Computed values

Compound & Space group & Theory & Remark & Conduction-band effective mass [m_0] \\
\hline
tetragonal RbZn₄P₂As & P4/mmm, no. 123 & MS1 & doubtful: the gap is so narrow that the bands may be inverted & 0.19 \\
ScInY2N4 & C2/m & AM05 & - & 0.37 \\
trigonal InGaS₂ & P3m1, no. 156 & r2SCAN & - & 0.20 \\
hexagonal NaBC & P6̄m2, no. 187 & mBEEF & - & 0.37 \\
monoclinic Ag₄Ge₂S₄TeSe & Cm, no. 8 & v2-sregTM & - & 0.13 \\
orthorhombic Cs₂V₂Br₅Cl & Amm2, no. 38 & HISS & not the ground state & 0.85 \\
K2CaSn2S4 & C2/m & WC & - & 0.42 \\
monoclinic Mg₄Zn₂S₄TeSe & Cm, no. 8 & optB86b-vdW & - & 0.21 \\
SrCaSn2TeS3 & Pm & vdW-DF2 & - & 0.39 \\
cubic LiScIrSb & F4̄3m, no. 216 & LDA & - & 0.39 \\
rhombohedral MgSc₂ZrO₆ & R3, no. 146 & PBEsol & - & 2.02 \\
Mg4AlNbO8 & F-43m & r2SCAN & doubtful & 2.85 \\
SrCaZn2Cl8 & I-4 & LDA & - & 0.38 \\
cubic NbRuAs & F4̄3m, no. 216 & r2SCAN & - & 0.30 \\
cubic K₂NaAs & F4̄3m, no. 216 & PBEsol & - & 0.09 \\
trigonal TiSn₃S₃Se₅ & P3m1, no. 156 & optB88-vdW & doubtful & 0.62 \\
wolframite-type GaTaO4 & P2/c & MN15-L & - & 0.91 \\
triclinic In₂P₂S₂Te₅Se & P1, no. 1 & PBEsol & - & 1.10 \\
Sr2TeF2 & I4/mmm & PBEsol & doubtful & 0.45 \\
trigonal Mg₂Zn₄S₅Te & P3, no. 143 & r2SCAN+SOC & - & 0.20 \\
MgZn3Te2SSe & Amm2 & r2SCAN+rVV10 & - & 0.15 \\
monoclinic Sr₅CaO₆ & C2/m, no. 12 & PBEsol & doubtful & 0.51 \\
monoclinic CsKPdICl₃ & Pm, no. 6 & PBEsol & doubtful & 0.89 \\
monoclinic Li₂Lu₂STe₃ & C2, no. 5 & r2SCAN+D3(BJ)-ATM & - & 0.77 \\